Simulation summary

Crystal; Space group; Case; Method; Lowest zone-center optical phonon frequency (negative if imaginary) [cm⁻¹]
ordered MgSe0.2Te0.8; I-4; -; PET-OMat-S+D3(BJ) (machine-learned potential); 54.58
zincblende aluminum arsenide; -; uniaxially strained by -0.75% along [111]; PBEsol; 354.6
ordered Ge0.25Si0.75; P3m1; +1.2% isotropic strain within the (0001) plane; GFN1-xTB (tight binding); 77.27
cubic tungsten trioxide; -; uniaxially strained by +1.6% along [001]; WC; -330.1